Q: What does PET-OMAD-S (machine-learned potential) give for Cs₂PbGeI₆ [P4/mmm, no. 123]?
A: The cell volume per atom is 44 A^3/atom.

Q: What does r²SCAN+rVV10 give for NbSn₂S₆ [P-3m1, no. 164] (at 6 GPa)?
A: The cell volume per atom is 19 A^3/atom.

Q: What does PBE give for Au3Cl2Br [I4/mmm]?
A: The cell volume per atom is 23 A^3/atom.

Task: estimate the r²SCAN+rVV10 result for Li₄VCO₆ [C2, no. 5].
Answer: cell volume per atom 10 A^3/atom

Task: estimate the PBEsol result for cubic perovskite CsCdF₃.
Answer: cell volume per atom 18 A^3/atom

Q: What does PBE give for Ti₃PtSi₄ [Pm, no. 6] (+1.5% uniaxial strain parallel to [010])?
A: The cell volume per atom is 15 A^3/atom.

Q: What does PBE give for MoW5 [Cmmm]?
A: The cell volume per atom is 16 A^3/atom.

Q: What does r2SCAN give for SnSi5C6 [Cm] (-3.6% biaxial strain in the (001) plane)?
A: The cell volume per atom is 11 A^3/atom.